DFT results

Q: What does r2SCAN give for BaPd2Au (space group R-3m)?
A: The distance between the nearest palladium and gold atoms is 2.77 angstrom, the distance between the nearest barium and palladium atoms is 3.21 angstrom and the distance between the nearest barium and gold atoms is 3.30 angstrom.